Simulation summary

Task: estimate the r2SCAN result for CsCl-type YZn (biaxially strained by -2% in the (001) plane).
Answer: in-plane ρλ product 12.35 10⁻¹⁶ Ω m², out-of-plane (c-axis) ρλ product 10.30 10⁻¹⁶ Ω m², E_strain 5.870 meV/atom and mean biaxial stress (tension positive) -2.049 GPa

Task: estimate the PBEsol result for Ag3Ga (space group P-3m1).
Answer: in-plane ρλ product 8.084 10⁻¹⁶ Ω m² and out-of-plane (c-axis) ρλ product 10.80 10⁻¹⁶ Ω m²